DFT results

InGaZnO₄ in the R3m structure with 11.1% Se occupancy of the Ga positions (dopant density 1.4×10²¹ cm⁻³), ordered uncharged dopants of point symmetry m, crystal with separate gallium and zinc layers, r2SCAN-optimized lattice of the undoped material, spin-orbit effects ignored by r2SCAN (remark: not checked against measurements; another form is close in energy, and other methods may prefer it) -> mean energy of the majority-spin Se p level in the conduction band (above the valence band edge) 4.37 eV, bottom of the majority-spin Se p level in the conduction band (above the valence band edge) 4.13 eV, top of the majority-spin Se p level in the conduction band (above the valence band edge) 4.58 eV, filling of the majority-spin Se p level in the conduction band 0.0 %, share on Se of the majority-spin Se p level in the conduction band 35 %